| compound | symmetry | system | functional | result |
|---|---|---|---|---|
| Cr₄C₃N | #187 | spin-orbit: if heavy | DFT (r2SCAN) | r2SCAN resistivity of a square wire of width 8 nm at 300 K, including any spin-orbit correction 10.6 micro-ohm cm |
| Li2V3Se4 | P-3m1 | - | DFT (r2SCAN) | volumetric mass density 4.93 g/cm³; formation energy with respect to competing phases 52 meV/atom; energy of cohesion 4.16 eV/atom |